| compound | space group | case | theory | remark | result |
|---|---|---|---|---|---|
| tetragonal ordered Pt2Ge0.5Si0.5 | P4/mmm | V_Si (q = 0) defect, 24 atoms per supercell | r2SCAN+SOC | - | density of states within about 0.4 eV of the Fermi energy 0.327 states/eV per atom |
| tetragonal ordered Ge0.5Si0.5O2 (001) surface | P-421m | 11.2 Å slab | r2SCAN | - | mean distance to the closest neighbouring atom 1.791 angstrom; distance between the top and bottom atomic planes of the slab 9.900 angstrom; shortest nearest-neighbor distance 1.740 angstrom |
| monoclinic Fe2Hf3Si4 (iron hafnium silicide) | C2/m | (010) surface, 3.9 Å slab | r2SCAN | - | density of states within about 0.2 eV of the Fermi energy 0.387 states/eV per atom; spin polarization near EF -7.98 %; highest spin moment of any atom 2.464 Bohr magnetons |
| cubic Cu-Sn compound Cu7Sn | Fm-3m | V_Cu (q = 0) defect (next to 10 Cu and 2 Sn), supercell of 32 atoms, under tin-rich conditions | PET-MAD-S 1.6 (machine-learned potential) | - | energy of formation 0.69 eV |
| YAuSi | P-6m2 | (11-20) surface, 4.3 Å film | r2SCAN | - | mean distance to the closest neighbouring atom 2.643 angstrom; distance between the top and bottom atomic planes of the slab 2.280 angstrom; shortest nearest-neighbor distance 2.478 angstrom |
| tetragonal Hf3Si (hafnium silicide) | I-4 | - | r2SCAN+D3(BJ)-ATM | - | mean atomic volume 19.7 A^3/atom |
| rhombohedral Sb2S2Te | R3m | 2D slab, 2 layers thick | PBEsol+D3(BJ)-ATM | doubtful | ionisation energy 4.36 eV |
| tetragonal Fe-Co-Pt-Ni compound FeCoPtNi (100) surface | I-4m2 | 5.5 Å slab | PBEsol | - | net magnetic moment μ 1.48 μB per atom |
| tetragonal Hf-Zr-Ga compound HfZr2Ga2 | P4/mbm | - | PBEsol | - | elastic stiffness constant C33 169.4 GPa; elastic stiffness constant C44 97.78 GPa; ν (Hill average) 0.249; polycrystalline P-wave velocity 5.105 km/s; polycrystalline shear wave velocity 2.950 km/s; Debye temperature (elastic) 364.6 K |
| orthorhombic Ni4Zr3Sb2As2 | Fmm2 | V_Sb (q = 0) defect, 33-atom cell, μi = μi(pure element) | HSE06 | doubtful: it includes the strain energy of another functional's geometry | energy of formation 4.76 eV |
| InSnSb | P3m1 | - | r2SCAN | - | mean atomic volume 29.4 A^3/atom |
| cubic Nb-Ru compound Nb3Ru | Pm-3n | vanadium-for-niobium substitution, 1 out of 24 | HSE06 | - | density of states within about 0.4 eV of the Fermi energy 0.540 states/eV per atom |